Computed values

Q: What does r²SCAN+rVV10 give for the RuAl/Ga₀.₆₇Sc₀.₃₃N/RuAl stack in short circuit ((0001)-oriented wurtzite film, Ru-terminated (001) electrodes) (film 8 cation planes thick, ordered alloy with zigzag chains of the rarer cation, CsCl-type RuAl electrodes strained to fit it, single polarization domain) (remark: not checked against measurements; an interface reacted)?
A: The out-of-plane E-field in the film (negative if depolarizing) is -3.1 MV/cm.

Q: What does optB86b-vdW on r²SCAN geometries give for Na diffusing by the vacancy mechanism in hexagonal CMo (#187) (on the Mo sublattice, in a pair with one Mo vacancy) (remark: not checked against measurements; activation energies built on it missed their lab check)?
A: The barrier to migration parallel to the (001) plane is 3.42 eV, the upper bound on the barrier to 3D long-range migration, E_m is 3.85 eV and the energy of the highest solute–vacancy exchange transition state above the lowest-energy solute–vacancy pair is 1.36 eV.

Q: What does DFT-r2SCAN give for cubic CdS (#216) (tensile loading in the [100] direction, uniaxial stress state) (remark: past the first instability in r2SCAN)?
A: The ε_trans (⊥ load, ⊥ [010]) at ε_axial = +25% is -8.8 %, the ε_trans (⊥ load, ⊥ [010]) at ε_axial = +27.5% is -9.3 %, the ε_trans (⊥ load, ⊥ [010]) at ε_axial = +30% is -9.9 %, the ε_trans (⊥ load, ⊥ [010]) at ε_axial = +32.5% is -10.3 %, the ε_trans (⊥ load, ⊥ [010]) at ε_axial = +35% is -10.7 % and the ε_trans (⊥ load, ⊥ [010]) at ε_axial = +37.5% is -11.1 %.

Task: estimate the harmonic transition-state theory on rev-vdW-DF2 result for the reaction SiHCl3* → SiHCl2* + Cl* on Ru/Si-terminated CsCl-type RuSi(110) precovered with 14.4 Si per nm² (0.97 nm² cell) (remark: this method missed its lab check on clean surfaces' barriers; the surface itself rearranges).
Answer: log10 of the forward rate constant in s⁻¹ at 200 °C 4.6, log10 of the forward rate constant in s⁻¹ at 300 °C 5.9, log10 of the forward rate constant in s⁻¹ at 400 °C 6.9, log10 k_b (s⁻¹ per site, unit coverages) at 300 °C 1.3 and log10 of the reaction probability per gas-surface collision at 300 °C -6.8

Task: estimate the ωB97M-V/C-PCM//B3LYP-D4 result for nucleophilic cleavage of the Si–Br bond in Si(SiH₃)₃–Br (a cluster model for Si following a halogen etch) by the F⁻ anion in aqueous media (1 explicit waters beyond the reactants, c(etchant) = 1 mol/L, associative) (remark: this method missed its lab check; no saddle was found, so a constrained structure stands in for it; with so few waters the separated reactants lie too high, so the etchant seems too reactive).
Answer: ΔG_TS2 relative to the free reactants (Si-Br breaking, T = 25 °C) -89.5 kJ/mol

Task: estimate the RPBE on rescaled r²SCAN geometries result for the Ag-O pair (Ag on Mo's site and interstitial O) in cubic Mo (#229) (108-atom host supercell) (remark: not checked against measurements; the interaction reaches far, so further shells and periodic images may matter; only an order of magnitude, with no vibrational entropy).
Answer: base-10 logarithm of the mass-action constant for pair formation at 100 °C (dilute solution, concentrations per host atom) 8.7 and base-10 logarithm of the mass-action constant for pair formation at 400 °C (dilute solution, concentrations per host atom) 5.1

Task: estimate the ωB97X-D3(BJ) result for the reactant complex of the gas-phase ligand exchange WH2(O)F2 + SiH4 → WH3(O)F + SiH3F (singlet).
Answer: entropy relative to the separated reactants at 298 K and 1 bar -118.3 J/(mol K) and sum of Hirshfeld atomic charges Σq over the fragment from reactant 1 -0.06 e

Task: estimate the RPBE ΔSCF on r²SCAN+rVV10 geometries result for a Cl atom (bonded to Ti of the surface) of reacted SiMeCl3 (split into CH3Cl2Si (on Ti) and Cl (on Ti)) on clean TiN(100) (θ = 0.86 nm⁻²) (remark: not checked against measurements; other products may be lower).
Answer: core-level Cl 2p3/2 binding-energy shift (relative to Cl bonded to Si in gaseous SiMeCl3, after adding the adsorbate-free surface's work function) -5.52 eV

Q: What does DD-PBE0 on HSE06 geometries give for a substitutional Cu impurity at the La site (Cu_La) in hexagonal La₂O₃ (charge -1, spin 1/2, about Cs symmetry, nucleus: La with 7 O at 2.35 to 2.77 Å, 3.31 Å from the atom with the most spin, mean of 2 alike)?
A: The spin density integrated over the atom's Voronoi cell is -0.001 electrons.

Task: estimate the DFT-r2SCAN result for B on C's site at the C core of the Lomer edge dislocation in cubic CSi (#216) (Burgers vector 1/2⟨110⟩, line along ⟨110⟩, glide plane (001), core structure: 5/7 ring, one defect per 12.3 Å of line) (remark: this method missed its lab check in Si; the crystal between the cell's cores is strongly sheared).
Answer: defect–dislocation binding energy at E_F = E_V + 0.34 eV, positive for attraction 1.66 eV and defect–dislocation binding energy at E_F = E_V + 1.66 eV, positive for attraction 1.06 eV

Task: estimate the HISS result for substitutional Zn on an Al site near the amorphous Al₂O₃/amorphous InGaZn₄O₇ interface (1.9 Å into the amorphous Al2O3 from interface 2, at a site bonded to 5 O, Fermi level at the VBM of amorphous InGaZn4O7, against hcp Zn and fcc Al) (remark: one site in one model; not converged with the cell's size; a hybrid's energy for a metal is a doubtful reference; not checked against measurements).
Answer: E_form(q = 0) 6.75 eV and E_form(q = -1) 7.66 eV

Q: What does r²SCAN+rVV10 give for a top Hf atom (originally bonded to 6 F; already out on the surface, 6.3 Å from its lattice site) carrying 2 acac (the surface has 2 F fewer) on HfO₂(1̄11) (monoclinic, fluorinated surface, 18.3 F/nm²) (rebuilt surface structure, A_cell = 1.31 nm²) (remark: the surface has many rebuilt forms, and lower ones may exist; the surface is metastable, as it has a lower form)?
A: The Hf Bader charge is 2.81 e, the total net charge on the ligands (Bader) is -1.10 e, the outward displacement of the Hf atom is -0.24 Å, the shortest hafnium–surface bond length is 2.13 Å and the remaining back-bond count of the Hf atom to the surface is 3.

Task: estimate the DFT-r2SCAN result for a Si DB backed by three Si atoms near the Si(001)/HfSiO₄ interface (0.6 Å into the Si from interface 1, the upper (001) face of Si against HfSiO4, total charge 0, reaction: Si• + H2S → Si-SH + H) (remark: one path at one site in one model; the released atom ends up bonded, not free; an end point may not be fully relaxed; the path dips below its start; not checked against measurements).
Answer: ΔE_rxn 0.20 eV

Task: estimate the ωB97M-V/SMD//B3LYP-D4 with 12 explicit outer waters and a learned potential's vibrations result for the aqueous conversion of [TiO(C6H5NO2)(H2O)4]²⁺ (octahedral, singlet, ligand bound by 1 carboxyl O, protonated at ring N) to [Ti(C6H5NO2)(OH)2(H2O)3]²⁺ (octahedral, singlet, ligand bound by 1 carboxyl O, protonated at ring N) (balanced by liquid water; ligand, in any protonation state: picolinate) (remark: not checked against measurements; unsure by about 10 kJ/mol).
Answer: standard Gibbs energy difference (products − reactants) at 25 °C 19.0 kJ/mol

Q: What does r²SCAN+rVV10 give for a bilayer of WSiGeN4 (N-Ge-N-W-N-Si-N from the bottom) on MoSi2N4 in AbBcBbA CbBaBbC stacking (site order bottom to top, uppercase = anion, coherently strained layers) (remark: not checked against measurements)?
A: The stacking energy relative to AbBcBbA BaAcAaB is 39.09 meV per unit cell, the vdW gap d_vdW (atomic plane to atomic plane) is 3.031 Å, the electrostatic potential of the top vacuum region relative to the bottom one is 536.8 mV, the interlayer shear mode of rigid layers is 10.2 cm⁻¹, the layer-breathing mode (LBM) frequency for rigid layers is 28.9 cm⁻¹ and the 2D electron density lost by the bottom layer to the top layer is 0.54 ×10¹² cm⁻².

Q: What does r²SCAN + T-matrix and Boltzmann transport give for substitutional Cr (Cr_C) in diamond (C) (charge state -1, 1 unpaired electron, free-carrier scattering neglected, defect concentration 1 × 10²⁰ cm⁻³) (remark: this method missed its lab check on dopants that give free carriers; leaves out scattering by the defect's spin or reorientation; rough, as its electronic state depends on the k-points)?
A: The average phonon-defect relaxation rate 1/τ at 4 THz, force-constant change only is 0.35 ns⁻¹, the average phonon-defect relaxation rate 1/τ at 6 THz, force-constant change only is 1.9 ns⁻¹, the average phonon-defect relaxation rate 1/τ at 8 THz, force-constant change only is 7.1 ns⁻¹, the average phonon-defect relaxation rate 1/τ at 12 THz, force-constant change only is 160 ns⁻¹, the average phonon-defect relaxation rate 1/τ at 16 THz, force-constant change only is 180 ns⁻¹ and the average phonon-defect relaxation rate 1/τ at 24 THz, force-constant change only is 100 ns⁻¹.